According to transition-state theory on rev-vdW-DF2//r2SCAN+rVV10, the reaction [C5H13O2Si]* + Mo(cht)(CO)3 → [C5H13O2Si]Mo(cht)(CO)2* + CO (Mo(cht)(CO)3 = tricarbonyl(cycloheptatriene)molybdenum) at a full inhibitor layer of trimethoxy(propyl)silane (bound by Si(nPr)(OMe)3 + H* → SiC5H13O2* + CH4O; 2.8 per nm²) on a-SiO2 with an OH site density of 4.1 sites/nm² (lateral cell area 1.45 nm², under 10 Pa of gas) (remark: not checked against measurements; an unconfirmed saddle; one patch of a glass that a learned potential made; the slab has a lower form; with estimated vibrations) has a log10 of the site-normalised net rate (s⁻¹) at 150 °C, parallel reactions not considered of -18.7, a log10 of the site-normalised net rate (s⁻¹) at 250 °C, parallel reactions not considered of -15.4 and a log10 of the site-normalised net rate (s⁻¹) at 350 °C, parallel reactions not considered of -13.1.